Calculated properties

According to HSE06 on r²SCAN geometries, a Zn atom (bonded to 4 O; 1.64 Å from the defect) at an O vacancy (charge +2; the missing O was bonded to 1 In and 3 Zn; nearest metals Zn at 1.6 Å, Zn at 2.2 Å, Zn at 2.2 Å, In at 3.2 Å and In at 3.3 Å) in amorphous In-Zn oxide (In:Zn = 1:2) (remark: such values missed their lab check; a learned potential made the glass; includes a lasting rearrangement of the glass) has an electric quadrupole interaction constant C_Q(⁶⁷Zn) of 23.7 MHz.